First-principles data

Formula; Space group; Case; Method; Energy at which optical absorption first reaches 10 per micrometre [eV]; R at 589 nm [%]; Refractive index at 589 nm; Extinction coefficient at 589 nm; Refractive index at 193 nm; Extinction coefficient at 193 nm
SnPbMg2Se2Te2; P3m1; -3% biaxial strain in the (0001) plane, other dimensions held; hybrid DFT (HSE06); 2.695; 27.82; 3.232; 0.001; 1.486; 1.783